DFT results

Task: estimate the r2SCAN+U+rVV10 result for FeTiO₃Br in Pmm2.
Answer: theoretical E_g^dir 1.60 eV

Task: estimate the r²SCAN result for Ta2WOs3 in P63/mmc.
Answer: theoretical energy band gap 0.00 eV

Task: estimate the r²SCAN result for K2URuO6 in Fm-3m.
Answer: site magnetic moment (max.) 1.07 μB, magnetization 0.00 T, Fermi-level spin polarization magnitude 0.0 % and energy of the lowest non-ferromagnetic order relative to the ferromagnetic state -40.1 meV per magnetic atom

Task: estimate the r²SCAN result for Mg₃Co₅Ni₄B₆ in P2.
Answer: heat of formation -0.29 eV per atom

Q: What does r2SCAN+U give for CrRuCl6 in P-31m?
A: The heat of formation is -1.04 eV per atom.

Q: What does PBE give for Ba5PtTlGe in Fmmm?
A: The net magnetization is 0.00 μB/atom.

Q: What does r²SCAN give for Cu₁₁O₆ in P3̄m1?
A: The net magnetization is 0.00 μB/atom.

Q: What does r2SCAN+rVV10 give for thortveitite-type Ca₂As₂O₇ in C2/m?
A: The ρ is 3.63 g/cm³, the energy above the convex hull of competing phases is 21 meV per atom and the atomization energy per atom is 5.08 eV per atom.

Q: What does PBE0 give for KTlI₂ in I4₁/amd?
A: The E_g^PBE0 is 4.22 eV.

Task: estimate the r2SCAN+rVV10 result for TlBiGe₃Te₅ in R3m.
Answer: volume 29.7 Å³/atom

Q: What does r²SCAN give for Mn₄Ni₃CuAs₄ in P4̄3m?
A: The ρ is 6.96 g/cm³, the atomization energy per atom is 3.88 eV per atom and the density of states at the Fermi level is 0.20 per eV per atom.

Q: What does r²SCAN give for MgRh₂P₂ in P3₂21?
A: The net magnetization is 0.00 μB/atom.